Computed values

formula  symmetry  functional  result
C₁₄H₁₂CuN₆NiO₂  C2/c  r2SCAN+rVV10  magnetization 0.032 T
Nd₃Ir  Pnma  r2SCAN  mass density 8.68 g cm⁻³